First-principles data

monoclinic Ge1 Ni3 Pt1 Si3 (space group Pm) (-1% biaxial strain in the (010) plane) was studied in PBE, where its cell volume per atom equals 13.3 Å³ per atom.